{"formula": "monoclinic Sc₆InS₄", "sg": "#11", "case": "neutral In-on-S antisite defect (site 2 of 2), 44-atom cell, from the pure elements", "xc": "r²SCAN", "ΔEf [eV]": 4.53}
{"formula": "tetragonal Ba₃Mg₂Zn", "sg": "#123", "case": "neutral interstitial Zn, 24-atom cell, from the pure elements", "xc": "r²SCAN", "remark": "doubtful", "ΔEf [eV]": 0.31}